transition-state theory on r2SCAN+rVV10 run on Cu (111), bare, reaction [C6H6N]* + Ru(dmpd)2 → dmpd* + [C6H6N]Ru(dmpd) (Ru(dmpd)2 = bis(2,4-dimethylpentadienyl)ruthenium) at a full inhibitor layer of aniline (bound by aniline → C6H6N* + ½ H2; 5.4 per nm²), A = 1.48 nm², P = 10 Pa (remark: not checked against measurements; a surface atom is drawn up, over an unknown barrier; an inhibitor lifts off the surface, over an unknown barrier; from a constrained structure, not a true saddle; with estimated vibrations) finished: base-10 logarithm of the Arrhenius A factor for reaction from the adsorbed precursor state in s⁻¹ at 250 °C = 14.4, log10 k_fwd (k_fwd in s⁻¹, adsorbed reactant) at 250 °C = -20.8